F-transfer step from adsorbed CFO to the W(110) surface, CFO* → CO* + F*; r2SCAN+rVV10//rev-vdW-DF2 (remark: not checked against measurements); reaction energy (each species adsorbed separately) -1.33 eV
vacant O site in low-density amorphous InGaZnO₄ (mass density 5.24 g/cm³), S2 (168-atom structural model); DD-PBE0 + transition-state theory with r2SCAN prefactors (remark: a learned potential made the glass; not checked against measurements); activation energy of the defect's diffusivity (charge +2, 100 to 400 °C) 1.52 eV; log10 of the diffusivity's Arrhenius prefactor in cm²/s (charge +2, 100 to 400 °C) -2.2
amorphous Al2O3 with 7.2 OH per nm², surface Al atom (bonded to 5 O, and to F of the adsorbate; 3.3 Å below the adsorbate-free surface's top heavy atom) beside reacted ClF3 (split into ClFO (with O from the slab, with no bond to the surface) and 2 × F (on Al)), coverage 0.90 per nm²; r2SCAN+rVV10 (remark: one small patch, and a learned potential made the glass; the surface is metastable, as it has a lower form; other products may be lower); shortest bond length Al-O 1.78 Å; longest bond length Al-O 2.01 Å; bond length Al-F (to the adsorbate) 1.87 Å
hydrogen-passivated Si₀.₅Ge₀.₅(100)-2×1 surface (one H on each dimer atom), Br atom (bonded to Hf; one of 4 alike) of intact adsorbed HfBr4, coverage = 0.82/nm2; PBEsol ΔSCF on r2SCAN+rVV10 geometries (remark: not checked against measurements; one random arrangement of the alloy); core-level Br 3d5/2 binding-energy shift (relative to Br bonded to Hf in gaseous HfBr4) -1.81 eV